| crystal | symmetry | system | theory | resistivity from phonons at 300 K (in the basal plane) [μΩ cm] | resistivity from phonons at 300 K (along c) [μΩ cm] | electron-phonon coupling constant λ | electrons' mean free path at 300 K [nm] | experimental value |
|---|---|---|---|---|---|---|---|---|
| SnCu5 | No. 155 | constrained to the Cu5Ge lattice | r²SCAN | 5.304 | 5.402 | 0.239 | 21.31 | unstrained SnCu5 (phase not stated): resistivity 27.5 μΩ cm (298 K) |
| Cu2CaSiAs | No. 107 | - | r²SCAN | 12.11 | 14.36 | 0.227 | 15.60 | - |